{"compound": "Na3NpO4", "space_group": "Fmmm", "method": "DFT-PBEsol", "total magnetic moment per cell [μ_B]": 8, "highest spin magnetic moment among all atomic sites [μ_B]": 1.666}
{"compound": "CaGe2O5", "space_group": "Pbam", "system": "K substituting for Ca, 1 in 4", "method": "r2SCAN+D3(BJ)", "total magnetic moment per cell [μ_B]": 1, "highest spin magnetic moment among all atomic sites [μ_B]": 0.465}
{"compound": "kesterite copper zinc germanium sulfide", "system": "substitutional Ni impurity at the Ge site, 1 out of 5", "method": "PBEsol+U", "total magnetic moment per cell [μ_B]": 2, "highest spin magnetic moment among all atomic sites [μ_B]": 1.342}
{"compound": "BaTiO3", "space_group": "Amm2", "system": "Ir substituting for Ti, 1 in 6", "method": "DFT-r2SCAN", "total magnetic moment per cell [μ_B]": 1, "highest spin magnetic moment among all atomic sites [μ_B]": 0.489}
{"compound": "BeZnI4", "space_group": "I222", "system": "substitutional In impurity at the Zn site, 1 out of 8", "method": "r2SCAN+D3(BJ)", "total magnetic moment per cell [μ_B]": 1, "highest spin magnetic moment among all atomic sites [μ_B]": 0.300}
{"compound": "ordered In0.2Ga0.8As", "space_group": "Cm", "system": "neutral As vacancy (site 3 of 5), calculated in a cell of 30 atoms", "method": "DFT-PBEsol", "remark": "doubtful", "total magnetic moment per cell [μ_B]": 0.333, "highest spin magnetic moment among all atomic sites [μ_B]": 0.033}
{"compound": "PdCl2", "system": "neutral Pd vacancy in a sheet, 36-atom cell", "method": "r2SCAN+rVV10", "total magnetic moment per cell [μ_B]": 2, "highest spin magnetic moment among all atomic sites [μ_B]": 0.473}
{"compound": "BaSr2Sc2O6", "space_group": "I4/mmm", "system": "neutral Sc-on-Sr antisite, calculated in a cell of 33 atoms", "method": "r2SCAN+D3(BJ)-ATM", "remark": "doubtful: the moment doesn't fit the electron count, so bands are partly filled on this k-mesh", "total magnetic moment per cell [μ_B]": 0.500, "highest spin magnetic moment among all atomic sites [μ_B]": 0.036}
{"compound": "ordered Sc0.625In0.375N", "space_group": "Amm2", "system": "neutral Sc vacancy (site 3 of 3), calculated in a cell of 32 atoms", "method": "DFT-r2SCAN", "remark": "doubtful: the moment doesn't fit the electron count, so bands are partly filled on this k-mesh", "total magnetic moment per cell [μ_B]": 2.008, "highest spin magnetic moment among all atomic sites [μ_B]": 0.243}
{"compound": "CrPd9Ag2", "space_group": "P4/mmm", "system": "substitutional Cd impurity at the Pd site (site 1 of 4), 1 out of 18", "method": "DFT-r2SCAN", "remark": "not the ground state; doubtful", "total magnetic moment per cell [μ_B]": 5.757}
{"compound": "CrAg3S4", "space_group": "I-42m", "system": "neutral Cr vacancy, calculated in a cell of 32 atoms", "method": "HISS", "remark": "doubtful: the cells may be in different spin or electronic states, so their differences needn't come from the stated change", "total magnetic moment per cell [μ_B]": 2}
{"compound": "TiGeO4", "space_group": "Pmmm", "system": "substitutional Cl impurity at the O site (next to 1 Ge and 2 Ti), 1 out of 24", "method": "DFT (LDA)", "total magnetic moment per cell [μ_B]": 0.953, "highest spin magnetic moment among all atomic sites [μ_B]": 0.524}
{"compound": "BaAl2Ti2O8", "space_group": "P-3", "system": "neutral Ti vacancy, calculated in a cell of 26 atoms", "method": "DFT-r2SCAN", "total magnetic moment per cell [μ_B]": 4, "highest spin magnetic moment among all atomic sites [μ_B]": 0.863}
{"compound": "antifluorite magnesium germanide", "system": "substitutional Re impurity at the Mg site, 1 out of 16", "method": "DFT (LDA)", "remark": "doubtful", "total magnetic moment per cell [μ_B]": 0.478, "highest spin magnetic moment among all atomic sites [μ_B]": 0.260}
{"compound": "CdCo2F6", "space_group": "P-31m", "system": "Ga substituting for Co, 1 in 6", "method": "DFT-r2SCAN", "total magnetic moment per cell [μ_B]": 14.07, "highest spin magnetic moment among all atomic sites [μ_B]": 2.615}
{"compound": "Cs2OsO2F4", "space_group": "C2/m", "system": "neutral O vacancy, calculated in a cell of 36 atoms", "method": "DFT-PBEsol", "total magnetic moment per cell [μ_B]": 2.009}
{"compound": "Si2CN4", "space_group": "Aea2", "system": "substitutional Ir impurity at the Si site, 12.5% Ir-doped", "method": "LAK", "total magnetic moment per cell [μ_B]": 1, "highest spin magnetic moment among all atomic sites [μ_B]": 0.555}
{"compound": "TiRuO3", "space_group": "R-3", "system": "neutral Ru vacancy, calculated in a cell of 40 atoms", "method": "r2SCAN+D3(BJ)-ATM", "total magnetic moment per cell [μ_B]": 2, "highest spin magnetic moment among all atomic sites [μ_B]": 0.296}
{"compound": "α-cristobalite silica", "space_group": "P4_12_12", "system": "substitutional Nb impurity at the Si site, 25% Nb-doped", "method": "HSEsol", "total magnetic moment per cell [μ_B]": 1, "highest spin magnetic moment among all atomic sites [μ_B]": 0.673}
{"compound": "WMo3", "space_group": "Fm-3m", "system": "Fe substituting for Mo (next to 4 Mo and 4 W), 8.33% Fe", "method": "optPBE-vdW", "remark": "doubtful: the moment doesn't fit the electron count, so bands are partly filled on this k-mesh", "total magnetic moment per cell [μ_B]": 2.505, "highest spin magnetic moment among all atomic sites [μ_B]": 2.153}
{"compound": "AgBC4N4", "space_group": "P-43m", "system": "Co substituting for Ag, 1 in 4", "method": "WC", "total magnetic moment per cell [μ_B]": 2, "highest spin magnetic moment among all atomic sites [μ_B]": 1.879}
{"compound": "RbSbF3Br", "space_group": "P-1", "system": "substitutional Ge impurity at the Sb site, 1 out of 6", "method": "BLYP", "total magnetic moment per cell [μ_B]": 1, "highest spin magnetic moment among all atomic sites [μ_B]": 0.371}
{"compound": "ScAl5N6", "space_group": "P3m1", "system": "neutral Al vacancy (site 3 of 5), 48-atom cell", "method": "r2SCAN+D3(BJ)", "total magnetic moment per cell [μ_B]": 3, "highest spin magnetic moment among all atomic sites [μ_B]": 0.608}
{"compound": "Na2MnTeO6", "space_group": "R3", "system": "substitutional N impurity at the O site (3-fold site), 1 out of 24", "method": "DFT-PBEsol", "total magnetic moment per cell [μ_B]": 11, "highest spin magnetic moment among all atomic sites [μ_B]": 2.493}